Simulation summary

According to r²SCAN+rVV10, rock salt-type AlN:Nd (4.17% of cations) (unstressed, disorder represented by a single Al$_{46}$Nd$_2$N$_{48}$ quasirandom cell) has an effective coordination of Al atoms of 5.8, an average bond distance of Al to its bonded neighbors of 2.035 Å, an effective coordination of Nd atoms of 6.0, an average bond distance of Nd to its bonded neighbors of 2.267 Å, an effective coordination of N atoms of 5.8 and an average bond distance of N to its bonded neighbors of 2.040 Å.